{"compound": "InGaSTe", "system": "neutral Te vacancy in a sheet, 36-atom cell", "method": "r2SCAN+D4", "calculated largest energy gap near the Fermi level [eV]": 0.828, "calculated electronic gap between occupied and empty levels [eV]": 0.828}
{"compound": "Ge2Si7Sn5", "space_group": "P1, no. 1", "system": "point defect Si_Sn^0 (site 3 of 5), 42-atom supercell", "method": "HISS", "calculated largest energy gap near the Fermi level [eV]": 0.706, "calculated electronic gap between occupied and empty levels [eV]": 0.706}